{"compound": "vanadium boride (V3B2)", "space_group": "P4/mbm, No. 127", "system": "(100)-oriented surface, film thickness 11.4 Å", "method": "DFT-LDA", "D(E) averaged from about 0.2 eV below to about 0.2 eV above EF [states/eV per atom]": 0.641}
{"compound": "ordered PtGe0.5Si0.5(010) surface", "space_group": "Pmc21, No. 26", "system": "film thickness 18.3 Å", "method": "r2SCAN+SOC", "D(E) averaged from about 0.2 eV below to about 0.2 eV above EF [states/eV per atom]": 0.364}
{"compound": "bcc vanadium", "method": "DFT (PBE)", "D(E) averaged from about 0.2 eV below to about 0.2 eV above EF [states/eV per atom]": 1.714, "⟨vF⟩ [10⁵ m/s]": 4.062}
{"compound": "intermetallic NiCu3(11-20) surface", "space_group": "R-3m, No. 166", "system": "film thickness 7.5 Å", "method": "DFT (r2SCAN)", "D(E) averaged from about 0.2 eV below to about 0.2 eV above EF [states/eV per atom]": 0.478, "spin polarization P close to the Fermi level [%]": -19.39, "highest spin magnetic moment among all atomic sites [Bohr magnetons]": 0.623}
{"compound": "LaIrGe3", "space_group": "I4mm", "system": "(100) surface, 8.9 Å film", "method": "rev-vdW-DF2", "D(E) averaged from about 0.2 eV below to about 0.2 eV above EF [states/eV per atom]": 0.474}
{"compound": "ordered Zr0.5Ti0.5Se2", "space_group": "P2/m, No. 10", "system": "sheet, number of layers: 2", "method": "DFT-LDA", "remark": "doubtful", "D(E) averaged from about 0.2 eV below to about 0.2 eV above EF [states/eV per atom]": 0.184}
{"compound": "NaTl-type LiZn", "space_group": "Fd-3m", "system": "(111) surface, 7.0 Å film", "method": "DFT (PBE)", "remark": "doubtful", "D(E) averaged from about 0.2 eV below to about 0.2 eV above EF [states/eV per atom]": 0.492}
{"compound": "Ti3NbCN3", "space_group": "Cm", "system": "(010) surface, 6.0 Å film", "method": "WC", "D(E) averaged from about 0.2 eV below to about 0.2 eV above EF [states/eV per atom]": 0.441}
{"compound": "iron vanadium silicide (FeVSi2)", "space_group": "P21, No. 4", "system": "(100)-oriented surface, film thickness 13.7 Å", "method": "DFT (PBEsol)", "remark": "doubtful", "D(E) averaged from about 0.2 eV below to about 0.2 eV above EF [states/eV per atom]": 0.982}
{"compound": "ScHfCu2", "space_group": "P4/mmm", "method": "DFT (PBE)", "D(E) averaged from about 0.2 eV below to about 0.2 eV above EF [states/eV per atom]": 1.105}
{"compound": "TaSiAs", "space_group": "P4/nmm", "method": "DFT (PBEsol)", "D(E) averaged from about 0.2 eV below to about 0.2 eV above EF [states/eV per atom]": 0.236}
{"compound": "GaAlAsBi(11-20) surface", "space_group": "R3m, No. 160", "system": "film thickness 6.5 Å", "method": "PBE+D3(BJ)", "remark": "doubtful", "D(E) averaged from about 0.2 eV below to about 0.2 eV above EF [states/eV per atom]": 0.115}
{"compound": "rock-salt titanium nitride(110) surface", "space_group": "Fm-3m, No. 225", "system": "film thickness 7.5 Å", "method": "WC", "D(E) averaged from about 0.2 eV below to about 0.2 eV above EF [states/eV per atom]": 0.496}
{"compound": "strontium disilicide(11-20) surface", "space_group": "P-3m1, No. 164", "system": "film thickness 9.9 Å", "method": "DFT (PBE)", "remark": "doubtful", "D(E) averaged from about 0.2 eV below to about 0.2 eV above EF [states/eV per atom]": 0.253}
{"compound": "LaTiGe2", "space_group": "Cmcm", "system": "(001) surface, 8.3 Å film", "method": "DFT (r2SCAN)", "D(E) averaged from about 0.2 eV below to about 0.2 eV above EF [states/eV per atom]": 0.993}
{"compound": "KMnFeAs2", "space_group": "Cmme", "system": "(110) surface, 4.9 Å film", "method": "DFT-LDA", "D(E) averaged from about 0.2 eV below to about 0.2 eV above EF [states/eV per atom]": 0.774, "spin polarization P close to the Fermi level [%]": -29.10, "highest spin magnetic moment among all atomic sites [Bohr magnetons]": 2.555}
{"compound": "ruthenium(111) surface", "space_group": "Fm-3m, No. 225", "system": "film thickness 13.0 Å", "method": "DFT (PBE)", "D(E) averaged from about 0.2 eV below to about 0.2 eV above EF [states/eV per atom]": 1.341}
{"compound": "L10 CoNi", "space_group": "P4/mmm", "system": "(110) surface, 5.1 Å film", "method": "DFT (PBEsol)", "D(E) averaged from about 0.2 eV below to about 0.2 eV above EF [states/eV per atom]": 1.560, "spin polarization P close to the Fermi level [%]": -78.89, "highest spin magnetic moment among all atomic sites [Bohr magnetons]": 1.925}
{"compound": "CaSr3", "space_group": "Pm-3m", "system": "(111) surface, 13.6 Å film", "method": "DFT (PBE)", "remark": "doubtful", "D(E) averaged from about 0.2 eV below to about 0.2 eV above EF [states/eV per atom]": 1.266}
{"compound": "dimolybdenum nitride(10-11) surface", "space_group": "R-3m, No. 166", "system": "film thickness 9.8 Å", "method": "WC", "D(E) averaged from about 0.2 eV below to about 0.2 eV above EF [states/eV per atom]": 0.655}
{"compound": "ordered Zr0.5Ti0.5Si", "system": "(100) film, thickness ≈ 7 Å, indices referred to the ordered cell, Co substituted for the outermost Ti", "method": "DFT (PBEsol)", "remark": "doubtful: the average over energy may be far from the value at the Fermi level itself, and can even change the other way", "D(E) averaged from about 0.2 eV below to about 0.2 eV above EF [states/eV per atom]": 0.596}
{"compound": "CuSn4", "space_group": "Ccce", "system": "(110) surface, 5.6 Å film", "method": "DFT (r2SCAN)", "D(E) averaged from about 0.2 eV below to about 0.2 eV above EF [states/eV per atom]": 0.373}
{"compound": "rutile tungsten dioxide(100) surface", "space_group": "P42/mnm, No. 136", "system": "film thickness 7.4 Å", "method": "BLYP", "D(E) averaged from about 0.2 eV below to about 0.2 eV above EF [states/eV per atom]": 0.395}
{"compound": "aluminum", "system": "(0001) film, ~7 Å thick, outermost Al replaced by Ag", "method": "BLYP", "remark": "doubtful", "D(E) averaged from about 0.2 eV below to about 0.2 eV above EF [states/eV per atom]": 0.464}